DFT results

| Crystal | Symmetry | Theory | Remark | ε$_{s}$ | experiment |
|---|---|---|---|---|---|
| Ca$_{2}$ZnN$_{2}$ | #139 | PBE | doubtful | 16.1 | - |
| Sr$_{4}$H$_{4}$BrCl$_{3}$ | #107 | PBE | - | 10.1 | - |
| Ba$_{4}$F$_{4}$BrClI$_{2}$ | #107 | r2SCAN | - | 8.5 | - |
| ordered Mg$_{0.5}$Zn$_{0.5}$In$_{2}$O$_{4}$ | #216 | r2SCAN+D4 | - | 9.6 | - |
| ordered Hf$_{0.5}$Zr$_{0.5}$NBr | #25 | PBE+D3(BJ) | - | 15.9 | - |
| NbPO5 | P4/nmm | PBE | - | 11.2 | - |
| Mg$_{2}$AsI | #160 | PBEsol | doubtful | 10.2 | - |
| ordered Cs$_{0.75}$K$_{0.25}$TlO | #1 | PBEsol | - | 11.1 | - |
| InGaAl4P4As2 | C2, #5 | PBEsol | - | 11.9 | - |
| rutile titania | #136 | PBEsol | - | 418.5 | static permittivity 100 (rutile, 298 K) |
| GaAlO3 | R32 | PBEsol | - | 12.7 | - |
| Rb$_{3}$Au$_{3}$Sb$_{2}$ | #166 | PBEsol | doubtful | 17.2 | - |